Calculated properties

[GGA-PBEsol] (100) orthorhombic GaCuO2 surface (space group Pna2_1), 8.0 Å thick: conduction band minimum below the vacuum level = 4.9 eV
[HSE06@PBE] (11-20) rhombohedral AlInO3 surface (space group R3m), 8.1 Å thick: conduction band minimum below the vacuum level = 4.6 eV
[HSE] (100) tetragonal Ga2InSb3 surface (space group I-4m2), 4.4 Å thick: conduction band minimum below the vacuum level = 3.8 eV
[HSE] (11-20) wurtzite InSb surface (space group P6_3mc), 4.7 Å thick: conduction band minimum below the vacuum level = 3.4 eV [measured: InSb (zincblende, F-43m): electron affinity 4.6 eV (300 K)]